Simulation summary

Calculations on a recoiling Ga atom in GaSb (F-43m) (bonded to 4 Sb, 144-atom cell at 0 K, kicked along [-1 1 0.2], 43° from pointing at a bonded neighbour, on a line that passes 0.6 Å from the Ga atom 4.3 Å ahead, one trajectory after a recoil of 7.57 eV) with PBEsol on r²SCAN geometries (remark: not checked against measurements) yield a stored energy of the relaxed damage of 3.17 eV.
Calculations on the Ga recoil in GaInAs2 (CuAu-ordered zinc blende, PKA bonded to 4 As, 144-atom supercell, 0 K, recoil ≈3° off [-1-1-1], 68° from the nearest bond direction, impact parameter 2.2 Å to the In atom 3.5 Å ahead, single trajectory at E_PKA = 7.57 eV) with RPBE on r²SCAN geometries (remark: not checked against measurements) yield a stored energy of the relaxed damage of 3.88 eV.